As measured, CaMg2As2 (P-3m1) has a density of 3.4 g/cm³ (Al2CaSi2 type, X-ray density).
Task: estimate the r2SCAN meta-GGA result for CaMg2As2 (P-3m1).
Answer: ρ_calc 3.40 g/cm^3, signed distance to the hull of all other phases (positive above) -107 meV atom⁻¹ and E_coh 3.39 eV atom⁻¹

Q: What does r2SCAN meta-GGA give for RuP (Pnma)?
A: The bulk modulus B is 206 GPa.

Task: estimate the r2SCAN meta-GGA result for Li7H3O2 (I4/mmm).
Answer: ρ_calc 1.18 g/cm^3, signed distance to the hull of all other phases (positive above) 109 meV atom⁻¹ and E_coh 3.09 eV atom⁻¹

Task: estimate the DFT-LDA result for HgPd(CN)2 (I4/mmm).
Answer: ρ_calc 6.54 g/cm^3 and density of states at the Fermi level 0.07 per eV per atom

Q: What does r2SCAN+rVV10 give for RbGaGe2S6 (P1)?
A: The energy liberated on incorporation of O2 is 4.32 eV per molecule and the first-step gravimetric O2 capacity is 24.3 %.

Task: estimate the rev-vdW-DF2 result for ordered CsI0.2Br0.8 (C2/m).
Answer: ρ_calc 4.54 g/cm^3 and signed distance to the hull of all other phases (positive above) 8 meV atom⁻¹

Q: What does r2SCAN+rVV10 give for Cs2KLuCl6 (Fm-3m)?
A: The average volume per atom is 33.0 A^3/atom.

Q: What does HSEsol give for Rb2ZnI4 (P21/m)?
A: The calculated minimum direct band gap is 4.17 eV, the calculated band gap with SOC is 3.89 eV, the ρ_calc is 4.09 g/cm^3 and the signed distance to the hull of all other phases (positive above) is -22 meV atom⁻¹.